First-principles data

Hf4RuAg3 [No. 123] | PET-OMat-S (machine-learned potential) | bulk modulus 125 GPa
Y3Fe2Au [No. 123] | PET-OMat-S (machine-learned potential) | bulk modulus 72 GPa
Hg2CdO3 [No. 36] | SevenNet-l3i5 (machine-learned potential) | bulk modulus 81 GPa
SmMnGa [No. 129] | MACE-MPA-0 (machine-learned potential) | bulk modulus 50 GPa